Computed values

compound	system	method	remark	net Rh growth per cycle (400 °C) [atoms/nm²]
thermal ALD of Rh on Rh(211) using sequential exposures to Rh(acac)(CO)2, O2 and H2	doses: 10 Pa for 2 s then 100 Pa for 10 s then 100 Pa for 10 s, with 5 s purges, acac: acetylacetonate	a mean-field microkinetic model on RPBE//rev-vdW-DF2 (worse than guessing on published processes)	this model missed its lab check; every site acts as a step edge in the model; the precursor already loosens a ligand as it lands; the model has no sink for the precursor's carbon, so any that stays limits growth; saturation is unsure, as dense layers rebuild the surface; self-limited growth; the outcome rests on a by-product's vapour pressure, which is very unsure	1.1